Co$_4$SiGe$_3$ (R3, rhombohedral), +3% equibiaxial strain in (0001)
functional: DFT-PBEsol
strain-induced change in total energy: 23.05 meV atom⁻¹
mean in-plane stress (negative in compression): 10.09 GPa

In$_2$GaAlS$_6$ (P$\bar{6}$m2, hexagonal), under an applied pressure of 4 GPa
functional: GW (G₀W₀@PBE)
computed minimum vertical band gap: 1.652 eV

cubic Na$_2$WO$_4$, +1.6% equibiaxial strain in (001)
functional: DFT-PBE
computed minimum vertical band gap: 4.829 eV

Nb$_2$Ge$_3$C$_5$ (R3m, rhombohedral), at the lattice parameters of Nb$_2$Si$_3$C$_5$
functional: DFT-PBEsol
average nearest-neighbor distance ⟨d$_{NN}$⟩: 1.952 Å
average distance from the Ge site to its 4 nearest neighbors: 1.937 Å

stishovite (SiO$_2$) (P4$_2$/mnm, tetragonal)
functional: MACE-MPA-0 (machine-learned potential)
incompressibility: 281 GPa
experimental value: bulk modulus 316 GPa (stishovite)

HfWCN (P3m1, trigonal)
functional: MACE-MPA-0 (machine-learned potential)
volume per atom: 11 Å^3/atom

KLiNb$_2$O$_6$ (R3, rhombohedral)
functional: DFT-PBE
lowest optical-branch frequency at the BZ center (negative for an imaginary mode): 35.18 cm^-1
average ε$_∞$: 4.953
directionally averaged long-wavelength refractive index: 2.225
Δn (n$_e$ − n$_o$): -0.142

LaH$_2$F (P4/mmm, tetragonal), at the lattice parameters of YH$_2$F
functional: DFT-PBEsol
average nearest-neighbor distance ⟨d$_{NN}$⟩: 2.123 Å
average distance from the La site to its 6 nearest neighbors: 2.126 Å

Ga$_2$Sb$_2$S$_3$Te$_2$Se, isolated sheet
functional: AM05
hole conductivity effective mass (directional harmonic mean): 0.261 mₑ

Ga$_3$NPAs (Cm, monoclinic)
functional: PET-MAD-S 1.6 (machine-learned potential)
volume per atom: 18 Å^3/atom

AlS (P6$_3$mc, hexagonal), at the lattice parameters of GaS
functional: PBE+D3(BJ)
computed VBM–CBM gap: 1.2 eV

Ta$_3$VO$_{10}$ (Pm, monoclinic)
functional: PET-OMAD-S (machine-learned potential)
volume per atom: 13 Å^3/atom